Computed values

With DD-PBE0, we obtain for the Cl dopant at the O site of amorphous In-Zn-O with cation ratio In:Zn = 5:1 (remark: a learned potential made the glass; not checked against measurements; some sites trap no further electrons; some of its traps are shallow in r2SCAN, and may ionise in a larger cell) a standard deviation of the ε(+1/-1) transition level across defect sites of 0.42 eV.

Calculations on V_O in amorphous In-Hf-O (In:Hf = 5:1 at. ratio) with r2SCAN meta-GGA (remark: a learned potential made the glass; not checked against measurements; the RPA puts such levels lower in energy; leaves out sites that trap nothing; some of its traps are shallow in r2SCAN, and may ionise in a larger cell) yield a standard deviation of the ε(+2/0) transition level across defect sites of 0.34 eV, a σ of ε(+2/0) over sites, after any downhill hop at each charge of 0.32 eV and a σ[ε(+2/0)] over sites, both charges kept on one site of 0.38 eV.

Calculations on the Cl dopant at the O site of amorphous In-Zn-O with cation ratio In:Zn = 2:1 with DD-PBE0 (remark: a learned potential made the glass; not checked against measurements; some sites trap no further electrons; some of its traps are shallow in r2SCAN, and may ionise in a larger cell) yield a standard deviation of the ε(+1/-1) transition level across defect sites of 0.38 eV.

With HSE06 (relaxed in HSE06), we obtain for the Cl dopant at the O site of amorphous In-Zn-O with cation ratio In:Zn = 1:1 (remark: a learned potential made the glass; not checked against measurements; some sites trap no further electrons; some of its traps are shallow in r2SCAN, and may ionise in a larger cell) a standard deviation of the ε(+1/-1) transition level across defect sites of 0.25 eV.

With r2SCAN meta-GGA, we obtain for an O vacancy holding one H in amorphous Ga-Sn oxide (Ga:Sn = 1:1) (remark: a learned potential made the glass; not checked against measurements; the RPA puts such levels lower in energy; some of its traps are shallow in r2SCAN, and may ionise in a larger cell; at some sites another trap is over 1 eV lower) a standard deviation of the ε(+1/-1) transition level across defect sites of 0.31 eV and a σ of ε(+1/-1) over sites, after any downhill hop at each charge of 0.41 eV.

With r2SCAN meta-GGA, we obtain for O at an interstitial site in amorphous In-Ga-Zn oxide (In:Ga:Zn = 3:2:1 at. ratio) (remark: a learned potential made the glass; not checked against measurements, and a related check on crystals missed) a standard deviation of the ε(0/-2) transition level across defect sites of 0.19 eV.

With HSE06 hybrid DFT, we obtain for O-vacancy defect in low-density a-InGaZnO4 (5.24 g cm⁻³) (remark: a learned potential made the glass; not checked against measurements; the RPA puts such levels lower in energy) a standard deviation of the ε(+2/0) transition level across defect sites of 0.40 eV and a σ of ε(+2/0) over sites, after any downhill hop at each charge of 0.23 eV.